Computed values

r2SCAN+U+rVV10 predicts that CsHg₂MnBr₈ in P-1, triclinic has a 5p-projected electron count per Cs site in the occupied bands of 6.0, a cesium 5p band centre (filled states only, valence band top at zero) of -6.91 eV, a 5d-projected electron count per Hg site in the occupied bands of 10, a mercury 5d band centre (filled states only, valence band top at zero) of -5.96 eV, a 3d-projected electron count per Mn site in the occupied bands of 5.2 and a manganese 3d band centre (filled states only, valence band top at zero) of -3.74 eV.
r2SCAN gives TlAgMgF₆ in P4₂nm, tetragonal a 2p-projected electron count per F site in the occupied bands of 5.7 and a fluorine 2p band centre (filled states only, valence band top at zero) of -4.16 eV.
r2SCAN+rVV10 gives TaPdSe₅ in Cmcm, orthorhombic a 4d-projected electron count per Pd site in the occupied bands of 8.8, an occupied Pd 4d band center relative to the Fermi level of -3.71 eV, a 5d-projected electron count per Ta site in the occupied bands of 3.8, a 4p-projected electron count per Se site in the occupied bands of 4.3 and an occupied Se 4p band center relative to the Fermi level of -3.13 eV.
r2SCAN gives La₈Pt₅Au in I-4, tetragonal a 5d-projected electron count per La site in the occupied bands of 2.1, an occupied La 5d band center relative to the Fermi level of -2.43 eV, a 4f-projected electron count per La site in the occupied bands of 0.2, an occupied La 4f band center relative to the Fermi level of -2.36 eV, a 5d-projected electron count per Pt site in the occupied bands of 8.9 and an occupied Pt 5d band center relative to the Fermi level of -3.64 eV.
r2SCAN gives CaPd2SnSb in P4/nmm a 4d-projected electron count per Pd site in the occupied bands of 9.4, an occupied Pd 4d band center relative to the Fermi level of -3.39 eV, a 5s-projected electron count per Sn site in the occupied bands of 1.4, an occupied Sn 5s band center relative to the Fermi level of -7.67 eV, a 5p-projected electron count per Sn site in the occupied bands of 2.9 and an occupied Sn 5p band center relative to the Fermi level of -3.17 eV.
r2SCAN+rVV10 gives AgCdInSe₃ in Cm, monoclinic a 5p-projected electron count per In site in the occupied bands of 1.6, a 4p-projected electron count per Se site in the occupied bands of 4.8 and a selenium 4p band centre (filled states only, valence band top at zero) of -2.90 eV.
r2SCAN+rVV10 predicts that TlCaBiI₆ in P312, trigonal has a 5p-projected electron count per I site in the occupied bands of 5.4 and an iodine 5p band centre (filled states only, valence band top at zero) of -1.41 eV.
r2SCAN gives Ta3Ge in I-4 a 5d-projected electron count per Ta site in the occupied bands of 4.0, an occupied Ta 5d band center relative to the Fermi level of -2.24 eV, a 4s-projected electron count per Ge site in the occupied bands of 1.3, an occupied Ge 4s band center relative to the Fermi level of -9.94 eV, a 4p-projected electron count per Ge site in the occupied bands of 3.1 and an occupied Ge 4p band center relative to the Fermi level of -3.98 eV.